Computed values

According to WC, MgCoIrSn (F-43m) (fixed MgRuIrSn cell) has an average DOS within approximately ±0.2 eV of the Fermi level of 0.484 states/eV per atom, an average Fermi velocity of 4.171 10⁵ m/s, a spin polarization near the Fermi level of 44.19 % and a largest atomic spin magnetic moment of 0.484 μB. At the DFT-PBEsol level, ZnTe (P6_3/mmc) (NiAs-type input structure) shows an average DOS within approximately ±0.2 eV of the Fermi level of 0.288 states/eV per atom, an average Fermi velocity of 5.673 10⁵ m/s and an energy relative to the P63/mmc phase of 40.55 meV atom⁻¹. At the DFT-PBEsol level, CrFe5Ni (R3m) shows an average DOS within approximately ±0.2 eV of the Fermi level of 1.462 states/eV per atom, a spin polarization near the Fermi level of -1.75 % and a largest atomic spin magnetic moment of 1.796 μB. At the WC level, BaPd2As2 (C2/m) (at 3 GPa) (remark: doubtful) shows an average DOS within approximately ±0.2 eV of the Fermi level of 0.477 states/eV per atom.